Calculated properties

We ran LAK on r2SCAN geometries on an In atom (neighbours O at 2.03, 2.04, 2.17, 2.22, 2.33 and 2.48 Å; nearest metal In at 3.07 Å; 4.85 Å from the defect) at an O vacancy holding one H (charge 0; as H on metal; the missing O was bonded to 2 In, 1 Ga and 1 Zn; nearest metals Zn at 1.9 Å, Ga at 2.0 Å, In at 2.5 Å, In at 3.0 Å and In at 3.6 Å) in amorphous InGaZnO_x (In/Ga/Zn molar ratio 3/2/1) (remark: not checked against measurements; a learned potential made the glass; it may ionize in a larger cell; the isotropic part lacks core polarization; this form is never the stable one in HSE06) and found that its isotropic ¹¹⁵In hyperfine coupling is 181 MHz, its principal ¹¹⁵In hyperfine value (smallest in size) is 179 MHz, its principal ¹¹⁵In hyperfine value (middle in size) is 179 MHz and its principal ¹¹⁵In hyperfine value (largest in size) is 185 MHz.

We ran LAK on r2SCAN geometries on an In atom (neighbours O at 2.10, 2.21, 2.27, 2.27, 2.27 and 2.43 Å; H at 2.31 Å; nearest metal Zn at 3.01 Å; 2.31 Å from the defect) at an O vacancy with one H 4.1 Å away (charge 0; as H on metal; the missing O was bonded to 2 In and 1 Zn; the metals nearest to the vacant site are In at 1.8 Å, In at 1.9 Å, Zn at 2.2 Å, Zn at 2.5 Å and In at 3.5 Å) in a-InGaZnO₄ (low density, 5.24 g/cc) (remark: not checked against measurements; a learned potential made the glass; the isotropic part lacks core polarization; this form is never the stable one in HSE06) and found that its isotropic ¹¹⁵In hyperfine coupling is 149 MHz, its principal ¹¹⁵In hyperfine value (smallest in size) is 146 MHz, its principal ¹¹⁵In hyperfine value (middle in size) is 146 MHz and its principal ¹¹⁵In hyperfine value (largest in size) is 156 MHz.

When an In atom (neighbours O at 2.05, 2.11, 2.13 and 2.22 Å; nearest metal Ga at 3.11 Å; 2.06 Å from the defect) at an O vacancy with one H 2.4 Å away (charge 0; as H on metal; the missing O was bonded to 2 In, 1 Ga and 1 Zn; the metals nearest to the vacant site are In at 2.0 Å, In at 2.1 Å, Ga at 2.2 Å, Zn at 2.5 Å and Zn at 3.6 Å) in amorphous InGaZnO_x (In/Ga/Zn molar ratio 1/3/2) is calculated with r²SCAN (remark: not checked against measurements; a learned potential made the glass; this method's Ga and In couplings were 30 to 70% too small in two measured radicals; the isotropic part lacks core polarization; this form is never the stable one in HSE06), the isotropic ¹¹⁵In hyperfine coupling is 746 MHz, the principal ¹¹⁵In hyperfine value (smallest in size) is 720 MHz, the principal ¹¹⁵In hyperfine value (middle in size) is 721 MHz and the principal ¹¹⁵In hyperfine value (largest in size) is 797 MHz.

When an In atom (neighbours O at 2.05, 2.10, 2.12, 2.13 and 2.21 Å; nearest metal Ga at 3.04 Å; 4.11 Å from the defect) at an O vacancy (charge +1; the missing O was bonded to 1 In and 2 Ga; nearest metals Ga at 1.8 Å, In at 2.0 Å, Ga at 2.2 Å, Zn at 3.0 Å and In at 3.2 Å) in amorphous In-Ga-Zn oxide (In:Ga:Zn = 2:3:1) is calculated with r²SCAN (remark: not checked against measurements; a learned potential made the glass; this method's Ga and In couplings were 30 to 70% too small in two measured radicals; the isotropic part lacks core polarization; this form is never the stable one in HSE06), the isotropic ¹¹⁵In hyperfine coupling is 55.3 MHz, the principal ¹¹⁵In hyperfine value (smallest in size) is 52.4 MHz, the principal ¹¹⁵In hyperfine value (middle in size) is 53.4 MHz and the principal ¹¹⁵In hyperfine value (largest in size) is 60.1 MHz.

When an In atom (neighbours O at 2.10, 2.19, 2.20, 2.21 and 2.37 Å; nearest metal Zn at 3.02 Å; 2.1 Å from the defect) at an O vacancy holding one H (charge 0; as H on metal; the missing O was bonded to 1 In and 3 Zn; nearest metals Zn at 1.6 Å, In at 2.1 Å, Zn at 2.1 Å, Zn at 2.1 Å and Zn at 3.1 Å) in a-InZnO (In:Zn = 1:3) is calculated with HSE06 on r2SCAN geometries (remark: not checked against measurements; a learned potential made the glass; it may ionize in a larger cell; this method's Ga and In couplings were 30 to 70% too small in two measured radicals; the isotropic part lacks core polarization; this form is never the stable one in HSE06), the isotropic ¹¹⁵In hyperfine coupling is 937 MHz, the principal ¹¹⁵In hyperfine value (smallest in size) is 906 MHz, the principal ¹¹⁵In hyperfine value (middle in size) is 909 MHz and the principal ¹¹⁵In hyperfine value (largest in size) is 997 MHz.

We ran HSE06 on r2SCAN geometries on an In atom (neighbours O at 2.12, 2.12, 2.31 and 2.32 Å; nearest metal Zn at 3.01 Å; 1.96 Å from the defect) with the most spin in its sphere at an O vacancy holding one H (charge 0; as H on metal; the missing O was bonded to 2 In and 2 Zn; nearest metals In at 2.0 Å, Zn at 2.1 Å, In at 2.2 Å, Zn at 2.2 Å and Zn at 3.5 Å) in amorphous In-Ga-Zn oxide (In:Ga:Zn = 1:1:2) (remark: not checked against measurements; a learned potential made the glass; this method's Ga and In couplings were 30 to 70% too small in two measured radicals; the isotropic part lacks core polarization; this form is never the stable one in HSE06) and found that its isotropic ¹¹⁵In hyperfine coupling is 6035 MHz, its principal ¹¹⁵In hyperfine value (smallest in size) is 5936 MHz, its principal ¹¹⁵In hyperfine value (middle in size) is 5937 MHz and its principal ¹¹⁵In hyperfine value (largest in size) is 6232 MHz.

When an In atom (neighbours O at 2.07, 2.10, 2.12, 2.13 and 2.14 Å; nearest metal Ga at 3.30 Å; 3.12 Å from the defect) at an O vacancy with one H 2.2 Å away (charge 0; as H on metal; the missing O was bonded to 3 Ga; the metals nearest to the vacant site are Ga at 1.6 Å, Ga at 1.7 Å, Ga at 2.4 Å, Ga at 3.7 Å and Ga at 3.7 Å) in amorphous InGaZnO_x (In/Ga/Zn molar ratio 1/4/1) is calculated with r²SCAN (remark: not checked against measurements; a learned potential made the glass; this method's Ga and In couplings were 30 to 70% too small in two measured radicals; the isotropic part lacks core polarization; this form is never the stable one in HSE06), the isotropic ¹¹⁵In hyperfine coupling is -19.0 MHz, the principal ¹¹⁵In hyperfine value (smallest in size) is -16.3 MHz, the principal ¹¹⁵In hyperfine value (middle in size) is -20.1 MHz and the principal ¹¹⁵In hyperfine value (largest in size) is -20.7 MHz.

When the metal with the most spin at an O vacancy holding one H (charge 0; with one electron trapped on metals) in a-InGaO (In:Ga = 1:1) is calculated with LAK on r2SCAN geometries (remark: not checked against measurements; a learned potential made the glass; the isotropic part lacks core polarization; such forms are almost never the stable ones; some sites may ionize in a larger cell; some sites have a separate and much higher structure than the next lower charge's), the isotropic ¹¹⁵In hyperfine coupling (mean over 7 sites where that is In) is 5775 MHz, the isotropic ¹¹⁵In hyperfine coupling (lowest of 7 sites where that is In) is 2722 MHz, the isotropic ¹¹⁵In hyperfine coupling (highest of 7 sites where that is In) is 8032 MHz, the scatter (1σ) of the isotropic ¹¹⁵In hyperfine coupling (over 7 sites where that is In) is 2123 MHz, the isotropic ¹¹⁵In hyperfine coupling (mean over the 3 sites where it's bonded to 3 O) is 5271 MHz and the isotropic ¹¹⁵In hyperfine coupling (mean over the 4 sites where it's bonded to 4 O) is 6153 MHz.